Simulation summary

Crystal	System	Method	H-Ge bond length of the newly formed bond in the product [Å]
otherwise adsorbate-free Ge(001)-(2×1)	reaction CH(CH3)2* → H* + C3H6(g) (β-hydride elimination; the group's β H atom goes to a surface Ge atom that is two bonds from its site) at the two atoms of one dimer (Ge-CH(CH3)2 and Ge-H), 2.56 nm² cell	r²SCAN+rVV10	1.55